First-principles data

PBEsol gives CsKIn$_2$F$_6$ (space group R3) an average volume per atom of 19 A^3/atom.
r²SCAN predicts that Ba$_2$CaTi$_3$F$_{18}$ (space group Immm) has an average volume per atom of 21 A^3/atom.
PBEsol gives Pt$_8$CuAg (space group P4/m) an average volume per atom of 15 A^3/atom.
MACE-MPA-0 (machine-learned potential) gives MoPd$_4$ (space group R$\bar{3}$m) an average volume per atom of 15 A^3/atom.